Computed values

Within MACE-MPA-0 (machine-learned potential), Ti$_{2}$TaV$_{3}$C$_{4}$ (P$\bar{3}$m1) is found to have a V/N of 11.8 Å3/atom.

AgIn$_{2}$AsS$_{2}$ (I$\bar{4}$m2) was studied in LDA, where its enthalpy of formation equals -0.38 eV/atom.

YNiLi (Pmma) was studied in GGA-PBEsol, where its enthalpy of formation equals -0.19 eV/atom.

Within GGA-PBEsol, Ti3SnO (Pm-3m) is found to have an elastic stiffness constant C$_{44}$ of 49.60 GPa, a largest atomic spin magnetic moment of 0.396 μB, a Hill-averaged Poisson ratio of 0.398, a speed of sound (longitudinal, polycrystalline) of 5.579 km/s, a transverse acoustic velocity v$_{T}$ in polycrystalline form of 2.298 km/s and a Debye characteristic temperature from elastic data of 318.6 K.

Within vdW-DF2, Sc$_{2}$Ru$_{4}$GaSn (P4/mmm) is found to have a V/N of 17.0 Å3/atom.

Within vdW-DF, SrPtP6 (C2/m) is found to have a modulus of rigidity (Hill average) of 25.46 GPa, a Young's modulus E in the Hill approximation of 64.65 GPa, a Hill-averaged Poisson ratio of 0.270, a speed of sound (longitudinal, polycrystalline) of 4.368 km/s and a transverse acoustic velocity v$_{T}$ in polycrystalline form of 2.454 km/s.

Within AM05, Mg$_{4}$Ag$_{2}$Au$_{4}$InPb (P2/m) is found to have a density of states within about 0.4 eV of the Fermi energy of 0.290 states/eV per atom.

Within HSE, Hf$_{4}$NiSb (P4/mcc) is found to have an enthalpy of formation of -0.36 eV/atom.

ZnBi2 (P-3m1) (+3.6% shear strain between [1-100] and [0001]) was studied in optB88-vdW, where its average Fermi velocity equals 6.516 10⁵ m/s and its shear component of the stress tensor equals -0.003 GPa.

Within r²SCAN, W$_{4}$Mn$_{3}$ (R$\bar{3}$m) (remark: doubtful) is found to have a ρ of 14.38 g/cm3, an average nearest-neighbor distance of 2.644 angstrom, a cell parameter a of 4.397 angstrom, a cell length c of 18.63 angstrom and a ⟨d⟩ from the Mn site to its 8 NNs of 2.684 angstrom.

Within LDA, ilmenite-type CdSnO$_{3}$ is found to have a V/N of 12.6 Å3/atom.

Within HSE12s+SOC, ordered ZrSe$_{1.2}$Te$_{0.8}$ (P$\bar{3}$m1) (biaxially strained by -0.5% in the (0001) plane) is found to have a computed VBM–CBM gap of 0.00 eV.

AgGaS2 (P3m1) was studied in GW (G₀W₀@HSE06), where its computed direct gap E$_{g}$,dir equals 2.354 eV. As measured, AgGaS2 (I-42d) has a band gap of 2.67 eV.

K$_{5}$H$_{4}$Br (R$\bar{3}$m) was studied in HSE, where its computed direct gap E$_{g}$,dir equals 4.614 eV and its median of the optical transition energies equals 8.551 eV.

ThMn$_{2}$Si$_{2}$ (I4/mmm) (magnetic ordering: UUD) was studied in HSE, where its total magnetic moment per atom equals 0.29 μB/atom.

ScSbSe$_{3}$ (P2$_{1}$/m) (biaxially strained by +1.6% in the (001) plane) was studied in HSE06+D3, where its maximum first-shell Sc–neighbour separation r$_{max}$ equals 2.836 angstrom and its perpendicular strain ε$_{⊥}$ along the (001) normal equals -1.413 %.

Ru$_{7}$Pt (Fmm2) was studied in GFN1-xTB (tight binding), where its V/N equals 14.5 Å3/atom.

Within r²SCAN, Pb$_{3}$ZrTi$_{2}$O$_{9}$ (Pm) (uniaxial [001] strain of +1.6%) is found to have a maximum first-shell Zr–neighbour separation r$_{max}$ of 2.424 angstrom and an average transverse strain of -0.405 %.

La2Zr2O7 (Fd-3m) (+2% biaxial strain in the (001) plane) was studied in HSE06+BSE (remark: doubtful), where its lowest direct exciton binding energy equals 0.441 eV and its index of refraction n at a wavelength of 589 nm accounting for electron-hole attraction equals 2.143.

CsIrF6 (R-3m) (-0.75% uniaxial strain along [0001]) was studied in HSEsol, where its total magnetic moment per atom equals 0.25 μB/atom.

NbZn$_{2}$Al (P4/mmm) was studied in PET-MAD-S 1.6 (machine-learned potential), where its elastic stiffness constant C$_{44}$ equals 105.3 GPa, its Hill-averaged Poisson ratio equals 0.256, its speed of sound (longitudinal, polycrystalline) equals 5.703 km/s, its transverse acoustic velocity v$_{T}$ in polycrystalline form equals 3.266 km/s and its Debye characteristic temperature from elastic data equals 438.4 K.

MgScPdNi (F$\bar{4}$3m) was studied in PET-OMat-S (machine-learned potential) (remark: without LO-TO splitting), where its highest phonon wavenumber at q = 0 (without LO–TO splitting) equals 279 1/cm.

Within SOGGA11, C$_{6}$H$_{8}$Cl$_{6}$Cu$_{2}$N$_{4}$ (P$\bar{1}$) (biaxially strained by -2.4% in the (001) plane) (remark: not the ground state) is found to have a computed VBM–CBM gap of 0.26 eV.

A 2D slab of Bi$_{2}$Te$_{3}$ was studied in PBE0@PBE, where its ionization potential (IP) equals 5.92 eV.